Simulation summary

When Y₂Cu₄AlSi₃ (yttrium copper aluminum silicide) [P-4m2] is calculated with r²SCAN, the electronic DOS at the Fermi energy is 0.29 per eV per atom. When Nb₄Ru₅Al intermetallic [P4/mmm] is calculated with r²SCAN, the electronic DOS at the Fermi energy is 0.68 per eV per atom. We ran r²SCAN on MnV₃Se₆ (manganese vanadium selenide) [R3] and found that its electronic DOS at the Fermi energy is 0.17 per eV per atom. When ZnAl intermetallic [P4/nmm] is calculated with r²SCAN, the electronic DOS at the Fermi energy is 0.27 per eV per atom. When Rh₂CrGa intermetallic [P4/mmm] is calculated with r²SCAN, the electronic DOS at the Fermi energy is 0.54 per eV per atom. We ran r²SCAN on Y₄Pd₂Ga₅ intermetallic [P2/m] and found that its electronic DOS at the Fermi energy is 0.53 per eV per atom. We ran r²SCAN on Pd₈AuAl₂ intermetallic [C2/m] and found that its electronic DOS at the Fermi energy is 0.42 per eV per atom. We ran r²SCAN on Ta₄Nb₂Fe₇ intermetallic [R-3m] and found that its electronic DOS at the Fermi energy is 0.79 per eV per atom.